{"compound": "monoclinic Re₃WP₆Sb₂", "space_group": "Cm, monoclinic", "method": "r2SCAN", "Re-site bond length averaged over the 7 nearest neighbours [Å]": 2.574}